formula & symmetry & functional & result \\
\hline
Gd4Al4O11 & Pm & r2SCAN & averaged Gd self-IFC 206 N/m; averaged Al self-IFC 301 N/m; averaged O self-IFC 215 N/m \\
AgAlSe2 & No. 156 & r2SCAN & averaged Ag self-IFC 41 N/m; averaged Al self-IFC 111 N/m; averaged Se self-IFC 119 N/m \\
MAX-phase Ti2GeC & - & r2SCAN & averaged Ti self-IFC 246 N/m; averaged Ge self-IFC 107 N/m; averaged C self-IFC 259 N/m \\
FeZrTe & No. 216 & r2SCAN & averaged Fe self-IFC 177 N/m; averaged Zr self-IFC 197 N/m; averaged Te self-IFC 199 N/m \\
PtS & No. 84 & r2SCAN & averaged Pt self-IFC 237 N/m; averaged S self-IFC 253 N/m \\
TlAcI & R-3m & r2SCAN+rVV10 & averaged Tl self-IFC 100 N/m; averaged Ac self-IFC 88 N/m; averaged I self-IFC 38 N/m \\
P3N3Cl3F3 & No. 36 & r2SCAN+rVV10 & averaged P self-IFC 827 N/m; averaged N self-IFC 495 N/m; averaged Cl self-IFC 143 N/m; averaged F self-IFC 243 N/m \\
CrPTeS3 & C2/m & r2SCAN+rVV10 & averaged Cr self-IFC 179 N/m; averaged P self-IFC 321 N/m; averaged Te self-IFC 121 N/m; averaged S self-IFC 157 N/m \\